Crystal & Space group & Case & Method & Total moment difference (final − initial) [μ_B] \\
\hline
Sr4Te3S & P2/c & neutral Sr vacancy, site 4g at 0.27 0.38 0.5, Sr-rich & r2SCAN+rVV10 & 0.0 \\
pyroxmangite (MnSiO3) & P-1 & neutral O vacancy, site 2i at 0.28 0.62 0.13, O-rich & r2SCAN+U & 0.0 \\
monoclinic Ba2VO4 & P2_1/c, #14 & neutral barium vacancy (Vac_Ba), site 4e at 0.32 0.66 0.58, Ba-rich & r2SCAN+U & -2 \\
beta-mercuric chromate & - & neutral mercury vacancy (V_Hg), Hg-rich & r²SCAN & 0.0 \\